First-principles data

| Crystal | Space group | Functional | Result |
|---|---|---|---|
| hexagonal U2NiHgSn2 | P-6m2, hexagonal | HSE06 | N(E) within ~0.2 eV of E_F 0.534 states/eV per atom; near-E_F spin polarization 19.67 %; largest local spin magnetic moment μ_spin 2.241 μB |
| VIr3 | I4/mmm | LDA | N(E) within ~0.2 eV of E_F 0.730 states/eV per atom; average electron speed at the Fermi level 4.306 10⁵ m/s |